Computed values

[r²SCAN+rVV10] HfMoO4 (I41/amd), Bi-for-Mo substitution (Bi_Mo), substituted fraction x = 1/4: net spin moment of the cell = 5 μB, largest spin moment on one atom = 1.257 μB
[r2SCAN meta-GGA] Al2NP (Pmn21), neutral vacant N site (Va_N), 32-atom supercell: net spin moment of the cell = 1 μB, largest spin moment on one atom = 0.059 μB
[DFT (PBEsol)] Sr3V2O8 (R-3m), Hf substituting for V, 1 in 4: net spin moment of the cell = 1 μB, largest spin moment on one atom = 0.225 μB
[BEEF-vdW] HfWO5 (Pm), neutral vacant W site (Va_W) (site 2 of 2), 28-atom supercell: net spin moment of the cell = 6 μB, largest spin moment on one atom = 0.778 μB
[HSE06 hybrid DFT] In4Ga3As7 (P1), neutral vacant As site (Va_As) (site 2 of 7), 28-atom supercell (remark: doubtful): net spin moment of the cell = 0.000 μB, largest spin moment on one atom = 0.000 μB
[TM] In2Ga2Al3P7 (R3m), neutral vacant P site (Va_P) (site 4 of 7), 42-atom supercell (remark: doubtful): net spin moment of the cell = 0.333 μB, largest spin moment on one atom = 0.044 μB
[r2SCAN meta-GGA] ordered In0.5Al0.5B2N3 (P3m1), Ge-for-B substitution (Ge_B) (site 1 of 4), with 25% germanium (remark: doubtful: the moment doesn't fit the electron count, so bands are partly filled on this k-mesh): net spin moment of the cell = 0.804 μB, largest spin moment on one atom = 0.226 μB
[rVV10] ordered In0.75Ga0.25Se0.5S0.5 (P3m1), Sn-for-In substitution (Sn_In) (site 4 of 6), substituted fraction x = 1/18 (remark: doubtful): net spin moment of the cell = 0.333 μB, largest spin moment on one atom = 0.041 μB